DFT results

At the r2SCAN meta-GGA level, an O atom (bonded to 2 In and 2 Zn; 2.57 Å from the defect) at an O vacancy (charge 0; the missing O was bonded to 1 In, 2 Ga and 1 Zn; nearest metals Ga at 1.5 Å, Zn at 1.7 Å, Ga at 2.4 Å, In at 2.5 Å and In at 3.5 Å) in a-InGaZnO$_4$ (cooling rate 270 K/ps) (remark: such values missed their lab check; a learned potential made the glass) shows a ¹⁷O C_Q of -1.66 MHz and an asymmetry parameter η of the electric field gradient tensor of 0.65.